zinc-blende AlAs [F-43m], vacancy of Al next to a vacancy of As, in its lowest form at each charge by r²SCAN (remark: not checked against measurements) => relaxation volume (charge state +1, electron reservoir at the VBM) 2.9 Å^3, V_rel (q = +1, E_F = CBM) -0.3 Å^3, lowest (most negative or least positive) strain derivative of the formation energy among defect orientations, (001) biaxial tension, charge state +1, Fermi level at the valence band maximum -50 meV/%, upper bound over defect orientations of the formation energy change per unit tensile biaxial strain in the (001) plane, charge +1, Fermi level at VBM 4 meV/%, dE_f/dε for uniaxial stress ∥ [110] (ε > 0 in tension, q = +1, E_F = E_VBM, min. over orientations) -48 meV/%, maximum strain derivative of the defect formation energy over orientations, uniaxial tension along [110], charge state +1, Fermi level at the VBM 9 meV/%
InGaZnO4 [P2/m], interstitial N, with its cations ordered, in its lowest form at each charge by HSE06 (remark: not checked against measurements) => Ω_rel at q = 0 12.3 Å^3
wurtzite gallium nitride, antimony on the nitrogen site, lowest-energy configuration for each charge state by DD-r2SCAN (remark: the spin is unsure; not checked against measurements) => relaxation volume (charge state +2, electron reservoir at the VBM) 23.1 Å^3, V_rel (q = +2, E_F = CBM) 35.2 Å^3, change in formation energy per unit tensile biaxial strain in the (001) plane for charge state +2 with the Fermi level at the valence band maximum -419 meV/%, dE^f/dε under [100] uniaxial tension, charge state +2, E_F = E_V -141 meV/%
disilicon dinitride oxide (Si2N2O) [Cmc21, orthorhombic], pair made of a silicon-site vacancy and antisite oxygen on the nitrogen sublattice, lowest-energy configuration for each charge state by HSE06 (remark: not checked against measurements) => Ω_rel at q = 0 -11.5 Å^3
monoclinic hafnium oxide, pair made of an oxygen self-interstitial and silicon on the hafnium site, lowest-energy configuration for each charge state by DD-r2SCAN (remark: not checked against measurements) => relaxation volume (charge state +1, electron reservoir at the VBM) 0.0 Å^3, V_rel (q = +1, E_F = CBM) 1.3 Å^3
ordered Hf0.5Zr0.5O2 [Pc, monoclinic], pair made of hydrogen in an interstitial position and titanium on the hafnium site, ordered alloy, ground-state structure in each charge state by HSE06 (remark: not checked against measurements) => relaxation volume (charge state +1, electron reservoir at the VBM) -3.3 Å^3, V_rel (q = +1, E_F = CBM) -1.5 Å^3, change in formation energy per unit tensile biaxial strain in the (001) plane for charge state +1 with the Fermi level at the valence band maximum 65 meV/%, dE^f/dε under [100] uniaxial tension, charge state +1, E_F = E_V -8 meV/%
diamond-cubic germanium, argon in an interstitial position, most stable configuration on the diffusion path by HSE06 (remark: the same calculation in r2SCAN missed its lab check) => Ω_rel at q = 0 29.1 Å^3
wurtzite aluminum nitride, tantalum on the aluminum site, lowest-energy configuration for each charge state by HSE06 (remark: not checked against measurements) => relaxation volume (charge state +1, electron reservoir at the VBM) 6.3 Å^3, V_rel (q = +1, E_F = CBM) 13.3 Å^3, change in formation energy per unit tensile biaxial strain in the (001) plane for charge state +1 with the Fermi level at the valence band maximum -103 meV/%, dE_f/dε for uniaxial stress ∥ [100] (ε > 0 in tension, q = +1, E_F = E_VBM, min. over orientations) -56 meV/%, maximum strain derivative of the defect formation energy over orientations, uniaxial tension along [100], charge state +1, Fermi level at the VBM -27 meV/%